Simulation summary

- Ti₃Ni₃PdAs₄ (Pm): r²SCAN mean Bader basin volume (Ti) 10.2 Å³, mean Bader basin volume (Ni) 12.5 Å³, mean Bader basin volume (Pd) 17.3 Å³, mean Bader basin volume (As) 19.9 Å³